Task: estimate the PET-OMAD-S (machine-learned potential) result for ordered TiS₁.₇₅Se₀.₂₅ (#160).
Answer: G_H 28.10 GPa, VRH Young's modulus 70.71 GPa, elastic stiffness constant C11 85.71 GPa, elastic stiffness constant C12 30.68 GPa, elastic stiffness constant C13 26.31 GPa and elastic stiffness constant C33 100.7 GPa

Task: estimate the SevenNet-l3i5 (machine-learned potential) result for Ti₂NbCAs₂ (#156).
Answer: G_H 55.83 GPa, VRH Young's modulus 148.4 GPa, elastic stiffness constant C11 205.7 GPa, elastic stiffness constant C12 90.52 GPa, elastic stiffness constant C13 125.1 GPa and elastic stiffness constant C33 217.6 GPa